## trigonal GaN3ScY [P3m1, trigonal], Ge incorporated on the N sublattice (next to 3 Ga and 3 Sc), substituted fraction x = 1/12
mBJ results
remark: doubtful
net spin moment of the cell: 1 μB

## Sc3Al2N5 [C2/m], neutral Al vacancy, 30-atom cell
r2SCAN meta-GGA results
remark: doubtful: the moment doesn't fit the electron count, so bands are partly filled on this k-mesh
net spin moment of the cell: 1.758 μB
largest spin moment on one atom: 0.337 μB

## CdHfAs2O8 [I-4m2], Ge substituting for As (site 1 of 2), 1 in 6
DFT (PBE) results
net spin moment of the cell: 1 μB
largest spin moment on one atom: 0.134 μB

## rhombohedral Al2AsP [R3m, rhombohedral], neutral vacant Al site (next to 1 As and 3 P), simulation box of 28 atoms
DFT-LDA results
remark: doubtful
net spin moment of the cell: 1.072 μB

## M'-type O4TaY, Hf incorporated on the Y sublattice, 25% Hf substitution
DFT (PBE) results
net spin moment of the cell: 1 μB
largest spin moment on one atom: 0.127 μB

## rhombohedral CdMgO6Ti2 [R3, rhombohedral], neutral vacant Ti site (site 2 of 2), simulation box of 40 atoms
DFT (PBEsol) results
net spin moment of the cell: 4 μB
largest spin moment on one atom: 0.541 μB

## cubic Co [Fm-3m, cubic], substitutional Sn, substituted fraction x = 1/27
DFT (PBEsol) results
remark: doubtful
net spin moment of the cell: 39.75 μB

## hexagonal C3Si2Ti [P6_3mc, hexagonal], N incorporated on the C sublattice (next to 4 Si), 16.7% N substitution
DFT (PBEsol) results
remark: doubtful
net spin moment of the cell: 0.284 μB
largest spin moment on one atom: 0.214 μB

## LaYNb2O8 [C2], neutral Y-on-Nb antisite (site 1 of 2), 24-atom cell
DFT (PBEsol) results
net spin moment of the cell: 2 μB
largest spin moment on one atom: 0.317 μB

## trigonal AlGa5N6 [P3m1, trigonal], Si incorporated on the N sublattice (site 6 of 6), 5.56% Si substitution
vdW-DF-cx results
remark: doubtful: the moment doesn't fit the electron count, so bands are partly filled on this k-mesh
net spin moment of the cell: 0.750 μB
largest spin moment on one atom: 0.271 μB

## tetragonal AlO4P [I-4, tetragonal], neutral antisite Al on the P sublattice, 30-atom simulation cell, -1% equibiaxial strain parallel to (001)
DFT-LDA results
net spin moment of the cell: 2 μB
largest spin moment on one atom: 0.503 μB

## tetragonal Au2O4Sr [I4_1/a, tetragonal], neutral vacant Au site, simulation box of 28 atoms
DFT (PBEsol) results
net spin moment of the cell: 3 μB
largest spin moment on one atom: 0.410 μB